Calculated properties

At the r2SCAN+rVV10 level, the etch step (*O)SiF3 + HCl(g) → *OH + SiClF3(g) (HCl breaking the last Si-O back bond; once the site has reacted with 2 HF) on a-SiO2 with F at an areal density of 4.1 × 10¹⁴ cm⁻² (reaction site: Si, initial bonds to F: 1.56, 1.57 and 1.57 Å, to O: 1.60 Å, bond broken: 1.60 Å, cell area: 1.45 nm²) (remark: one edge is a state of the slab's back; one patch of a glass that a learned potential made; one site of one small amorphous model; the surface is metastable, as it has a lower form) shows a vacuum-referenced highest occupied eigenvalue of the slab prior to the step of -8.70 eV, an energy of the lowest unoccupied state of the initial slab, referenced to vacuum of -2.14 eV and an E_HOMO of the reacted slab (E_vac = 0, any gas product removed) of -8.49 eV.